First-principles data

* Na4ZnU3N8 (space group R-3m): r2SCAN electron effective mass in the ab plane 2.8 m_e, me* along c 7.6 m_e
* Cr(Se2O5)(HSeO3) (space group P21/c): r2SCAN+U mn* at 2° to the bc-plane normal 2.0 m_e, electron effective mass at 2° from the c axis 10 m_e
* PaICl (space group C2/m): r2SCAN+rVV10 conduction-band effective mass along b 2.0 m_e, electron effective mass me* at 3° from the (001) normal 6.4 m_e, electron effective mass at 3° from the a axis 19 m_e
* MnGaBrCl4 (space group C2/m): r2SCAN+U+rVV10 electron effective mass me* at 5° from the (001) normal 0.48 m_e, conduction-band effective mass along b 0.56 m_e, electron effective mass at 5° from the a axis 0.94 m_e
* CdPu2O8 (space group C2/m): r2SCAN conduction-band effective mass along b 1.3 m_e
* C7H4N4O3Zn (space group P21/c): r2SCAN+rVV10 out-of-plane (⊥ ab) electron effective mass m* 2.7 m_e, electron effective mass along the a axis 4.2 m_e, conduction-band effective mass along b 5.3 m_e
* C2H8NBr (space group P21/m): r2SCAN+rVV10 conduction-band effective mass along b 0.55 m_e, electron effective mass at 21° from the a axis 0.71 m_e, me* at 6° from [101] 1.6 m_e
* CrVMoO6 (space group P42nm): r2SCAN+U electron effective mass in the ab plane 1.2 m_e, me* along c 0.87 m_e